DFT results

compound & symmetry & method & formation energy [eV/atom] \\
\hline
Ga2Al2Sb3As & C2 & PET-OMat-S (machine-learned potential) & -0.2 \\